| crystal | symmetry | method | remark | result |
|---|---|---|---|---|
| Mo2Co3Si | P63/mmc | r²SCAN+rVV10 | - | Ep,mid/Ep,max of the three principal plasma energies 0.87; total solar absorptance of a smooth, flat surface 36 %; daylight transmittance at a film thickness of 10 nm 11 %; LSPR quality factor −ε′/ε″ (λ = 633 nm) 0.00; reflectivity R(λ = 633 nm) 61 %; reflectance difference between polarizations at 633 nm 2 points |
| La₃Ni₂Ga₃ | C2/m, no. 12 | r2SCAN | - | Ep,mid/Ep,max of the three principal plasma energies 0.98; total solar absorptance of a smooth, flat surface 41 %; daylight transmittance at a film thickness of 10 nm 23 %; LSPR quality factor −ε′/ε″ (λ = 633 nm) 0.12; reflectivity R(λ = 633 nm) 57 %; reflectance difference between polarizations at 633 nm 7 points |
| C36 MgNi₂ | - | r²SCAN+rVV10 | - | Ep,mid/Ep,max of the three principal plasma energies 1; total solar absorptance of a smooth, flat surface 33 %; daylight transmittance at a film thickness of 10 nm 27 %; LSPR quality factor −ε′/ε″ (λ = 633 nm) 0.60; reflectivity R(λ = 633 nm) 66 %; reflectance difference between polarizations at 633 nm 0 points |
| As10Se3 | R-3m | r2SCAN | - | Ep,mid/Ep,max of the three principal plasma energies 1; total solar absorptance of a smooth, flat surface 47 %; daylight transmittance at a film thickness of 10 nm 13 %; LSPR quality factor −ε′/ε″ (λ = 633 nm) 0.00; reflectivity R(λ = 633 nm) 54 %; reflectance difference between polarizations at 633 nm 11 points |
| Y₄GeSe₃ | I4/mmm, no. 139 | r2SCAN | - | Ep,mid/Ep,max of the three principal plasma energies 1; total solar absorptance of a smooth, flat surface 56 %; daylight transmittance at a film thickness of 10 nm 53 %; LSPR quality factor −ε′/ε″ (λ = 633 nm) 0.00; reflectivity R(λ = 633 nm) 25 %; reflectance difference between polarizations at 633 nm 4 points |
| LaCu₆Ag₆ | Immm, no. 71 | r2SCAN | - | Ep,mid/Ep,max of the three principal plasma energies 0.97; total solar absorptance of a smooth, flat surface 27 %; daylight transmittance at a film thickness of 10 nm 39 %; LSPR quality factor −ε′/ε″ (λ = 633 nm) 1.32; reflectivity R(λ = 633 nm) 75 %; reflectance difference between polarizations at 633 nm 10 points |
| HoMn₂Ge₂ | I4/mmm, no. 139 | r2SCAN | - | Ep,mid/Ep,max of the three principal plasma energies 0.82; total solar absorptance of a smooth, flat surface 53 %; daylight transmittance at a film thickness of 200 nm 0.00 %; LSPR quality factor −ε′/ε″ (λ = 555 nm) 0.00; reflectivity R(λ = 555 nm) 46 %; reflectance difference between polarizations at 555 nm 3 points |
| Sr₅Rh₆O₁₈ | Im-3, no. 204 | r2SCAN | only rough, in a semimetal | Ep,mid/Ep,max of the three principal plasma energies 0.36 |
| Sc₄Al₂O | I4/mmm, no. 139 | r2SCAN | only rough, in a semimetal | Ep,mid/Ep,max of the three principal plasma energies 0.75 |
| PuIn₅ | Cmmm, no. 65 | r2SCAN | - | Ep,mid/Ep,max of the three principal plasma energies 0.98; total solar absorptance of a smooth, flat surface 26 %; daylight transmittance at a film thickness of 200 nm 0.00 %; LSPR quality factor −ε′/ε″ (λ = 555 nm) 0.75; reflectivity R(λ = 555 nm) 74 %; reflectance difference between polarizations at 555 nm 1 points |
| Ni₂BiS | P4/nmm, no. 129 | r2SCAN | - | Ep,mid/Ep,max of the three principal plasma energies 0.74; total solar absorptance of a smooth, flat surface 35 %; daylight transmittance at a film thickness of 200 nm 0.00 %; LSPR quality factor −ε′/ε″ (λ = 555 nm) 0.45; reflectivity R(λ = 555 nm) 63 %; reflectance difference between polarizations at 555 nm 2 points |
| Ca₄MgSn₃ | I4/mcm, no. 140 | r²SCAN+rVV10 | - | Ep,mid/Ep,max of the three principal plasma energies 1; total solar absorptance of a smooth, flat surface 51 %; daylight transmittance at a film thickness of 200 nm 0.00 %; LSPR quality factor −ε′/ε″ (λ = 555 nm) 0.00; reflectivity R(λ = 555 nm) 46 %; reflectance difference between polarizations at 555 nm 10 points |
| Nb₃Pd | Pm-3n, no. 223 | r2SCAN | - | Ep,mid/Ep,max of the three principal plasma energies 1; total solar absorptance of a smooth, flat surface 31 %; daylight transmittance at a film thickness of 200 nm 0.00 %; LSPR quality factor −ε′/ε″ (λ = 555 nm) 0.29; reflectivity R(λ = 555 nm) 67 %; reflectance difference between polarizations at 555 nm 0 points |
| Ti₅Si₃C | P6₃/mcm, no. 193 | r2SCAN | - | Ep,mid/Ep,max of the three principal plasma energies 0.66; total solar absorptance of a smooth, flat surface 47 %; daylight transmittance at a film thickness of 10 nm 21 %; LSPR quality factor −ε′/ε″ (λ = 633 nm) 0.00; reflectivity R(λ = 633 nm) 50 %; reflectance difference between polarizations at 633 nm 5 points |
| LaAu3Si2 | C2/m | r2SCAN | - | Ep,mid/Ep,max of the three principal plasma energies 0.80; total solar absorptance of a smooth, flat surface 43 %; daylight transmittance at a film thickness of 10 nm 25 %; LSPR quality factor −ε′/ε″ (λ = 633 nm) 0.00; reflectivity R(λ = 633 nm) 53 %; reflectance difference between polarizations at 633 nm 10 points |
| Pr₄SnTe₃ | I4/mmm, no. 139 | r2SCAN | - | Ep,mid/Ep,max of the three principal plasma energies 1; total solar absorptance of a smooth, flat surface 59 %; daylight transmittance at a film thickness of 10 nm 45 %; LSPR quality factor −ε′/ε″ (λ = 633 nm) 0.00; reflectivity R(λ = 633 nm) 32 %; reflectance difference between polarizations at 633 nm 4 points |